antiparallel bilayer of MoSi2N4 in AbBcBbA CbBaBbC stacking, stacking sequence read from the bottom up, capital letters denote anions by HSE06 on r2SCAN+rVV10 geometries (remark: not checked against measurements) => calculated band gap 2.35 eV
antipolar orthorhombic ZrO₂ (Pbca) with 3.12 cat.% Y, 3.12 cat.% Sc and charge-compensating oxygen vacancies (1.56% of O sites), 0 GPa, Zr₃₀YScO₆₃ quasirandom supercell, single configuration by HSE06 on r2SCAN+rVV10 geometries (remark: not checked against measurements) => calculated band gap (counting any defect levels) 5.00 eV
tetragonal (P42/nmc) HfO2 with Al on 6.25% of the cation sites and Nb on 6.25% of the cation sites, clamped to the polar phase's (001) plane at 0% biaxial strain, in its own lowest orientation, one quasi-random Hf28Al2Nb2O64 cell by r²SCAN (remark: not checked against measurements; the tetragonal cell is distorted, and is tetragonal only on average) => calculated band gap (counting any defect levels) 3.69 eV
gallium-doped ZrO₂, monoclinic P21/c polymorph, 12.5% cation-site substitution, 3.12% of O sites vacant as compensation, 0 GPa, Zr₂₈Ga₄O₆₂ quasirandom supercell, single configuration by HSE06 on r2SCAN+rVV10 geometries (remark: not checked against measurements) => calculated band gap (counting any defect levels) 5.19 eV
(Ca, Ti)-codoped w-GaN with Ca on 25% and Ti on 25% of cation sites, 0 GPa, Ga₂₄Ca₁₂Ti₁₂N₄₈ quasirandom supercell, single configuration by PBEsol (remark: the same calculation in HSE06 missed its lab check) => calculated band gap (counting any defect levels) 1.55 eV
HfO₂ (polar orthorhombic Pca2₁) doped with Ca on 6.25% of the cation sublattice and charge-balanced by vacancies on 3.12% of O sites, 0 GPa, Hf₃₀Ca₂O₆₂ quasirandom supercell, single configuration by HSE06 (remark: not checked against measurements) => calculated band gap (counting any defect levels) 5.21 eV
perovskite SrTiO3 with 1 Hf for Ti in 4 formula units, (110) film at 0% biaxial strain, space group P1 by LDA (remark: not checked against measurements; for one orientation of the dopants) => calculated band gap 2.17 eV
polar o-Hf₀.₅Zr₀.₅O₂ co-doped on the cation sublattice with Lu (6.25%) and Ta (6.25%), zero stress, single Hf₁₄Zr₁₄Lu₂Ta₂O₆₄ SQS cell, homogeneous polarization switching with polar and spacer layers interchanged by HSE06 on r2SCAN+rVV10 geometries (remark: another path to the same state is lower) => calculated band gap (at the transition state) 5.80 eV
tetragonal polymorph of ZrO₂ (P42/nmc) with 6.25% of its cation sites taken by La and 6.25% by Nb, film constrained in plane to the (001) net of the polar phase, biaxially strained by -2%, own lowest-energy orientation, alloy modeled by one Zr₂₈La₂Nb₂O₆₄ SQS by r²SCAN (remark: not checked against measurements) => calculated band gap (counting any defect levels) 3.73 eV
GaN with 16.7% cation-site B doping in the layered-hexagonal (h-BN-type) phase, layers held planar, wz (0001) in-plane lattice, ε∥ = 0%, 1 SQS, Ga₄₀B₈N₄₈ by HSE06 on r2SCAN+rVV10 geometries (remark: this method missed its lab check) => calculated band gap (counting any defect levels) 3.24 eV
Hf₀.₅Zr₀.₅O₂ (polar orthorhombic Pca2₁) doped with Co on 3.12% of the cation sublattice and charge-balanced by vacancies on 1.56% of O sites, 0 GPa, Zr₁₆Hf₁₅CoO₆₃ quasirandom supercell, single configuration by HSE06 on r2SCAN+rVV10 geometries (remark: not checked against measurements) => calculated band gap (counting any defect levels) 4.33 eV
lutetium-doped wurtzite Al₀.₆₇Sc₀.₃₃N (8.33% of cation sites), 0 GPa, Al₂₈Sc₁₆Lu₄N₄₈ quasirandom supercell, single configuration by HSE06 (remark: this method missed its lab check) => calculated band gap (counting any defect levels) 4.45 eV
Si-doped antipolar orthorhombic Pbca HfO₂ with 3.12% of the cation sites occupied by Si, 0 GPa, Hf₃₁SiO₆₄ quasirandom supercell, single configuration by HSE06 on r2SCAN+rVV10 geometries (remark: not checked against measurements) => calculated band gap (counting any defect levels) 5.66 eV
t-phase Hf₀.₅Zr₀.₅O₂ (P42/nmc) doped with 6.25% Nb (cation-site basis) and 3.12% N (anion-site basis), 0 GPa, Hf₁₅Zr₁₅Nb₂O₆₂N₂ quasirandom supercell, single configuration by HSE06 (remark: not checked against measurements) => calculated band gap (counting any defect levels) 4.93 eV
ZrO₂ (polar orthorhombic Pca2₁) doped with Ba on 3.12% of the cation sublattice and charge-balanced by vacancies on 1.56% of O sites, (001) film, -2% biaxial strain, Zr₃₁BaO₆₃ SQS cell, homogeneous polarization switching via Pbcm with O crossing the cation planes by HSE06 on r2SCAN+rVV10 geometries => calculated band gap (at the transition state) 4.97 eV
w-GaN with 16.7% Sc on the cation sublattice, ordered as complete columns parallel to c, σ = 0, Ga₄₀Sc₈N₄₈ supercell by HSE06 on r2SCAN+rVV10 geometries (remark: this method missed its lab check) => calculated band gap (counting any defect levels) 3.61 eV
8-layer WS₂ with AbA BcB CaC AbA BcB CaC AbA BcB stacking, stacking sequence read from the bottom up, capital letters denote anions by HSE06 on r2SCAN+rVV10 geometries (remark: not checked against measurements) => calculated band gap 1.46 eV
monoclinic (P21/c) HfO2 with Y on 12.5% of the cation sites and compensating vacancies on 3.12% of the O sites, with the dopants clustered on neighbouring sites, σ = 0, Hf₂₈Y₄O₆₂ supercell by LDA (remark: not checked against measurements) => calculated band gap (counting any defect levels) 3.66 eV
AlN with 4.17% cation-site B doping in the layered-hexagonal (h-BN-type) phase, layers held planar, wz (0001) in-plane lattice, ε∥ = +3%, 1 SQS, Al₄₆B₂N₄₈ by LDA (remark: the same calculation in HSE06 missed its lab check) => calculated band gap (counting any defect levels) 3.36 eV
(Mg, Si)-codoped w-AlN with Mg on 16.7% and Si on 16.7% of cation sites, 0 GPa, Al₃₂Mg₈Si₈N₄₈ quasirandom supercell, single configuration by HSE06 on r2SCAN+rVV10 geometries (remark: this method missed its lab check) => calculated band gap (counting any defect levels) 4.29 eV
perovskite polymorph of CaTiO₃, (110) film clamped to the lattice of SrRuO3, space group Pna21 by DD-PBE0 on r2SCAN+rVV10 geometries (remark: not checked against measurements) => calculated band gap 4.14 eV
polar o-ZrO₂ with 6.25% of the cations replaced by Ti, cell relaxed to zero stress, single Zr₃₀Ti₂O₆₄ SQS, all units switched together through Pbcm, oxygen penetrating the cation planes by HSE06 on r2SCAN+rVV10 geometries => calculated band gap (at the transition state) 4.78 eV
wurtzite Al0.75Sc0.25N with Ga on 16.7% of the cation sites, stress-free, one quasi-random Al28Sc12Ga8N48 cell by r²SCAN (remark: the same calculation in HSE06 missed its lab check) => calculated band gap (counting any defect levels) 3.95 eV
m-phase HfO₂ (P21/c) containing yttrium at 9.38% and phosphorus at 9.38% of all cations, 0 GPa, Hf₂₆Y₃P₃O₆₄ quasirandom supercell, single configuration by HSE06 (remark: not checked against measurements) => calculated band gap (counting any defect levels) 5.54 eV